Calculated properties

Calculations on W3MoS8 (space group P-6m2) (-4.5% biaxial strain in the (0001) plane) with PBE+D3(BJ) yield a total (electronic + ionic) dielectric constant of 12.0.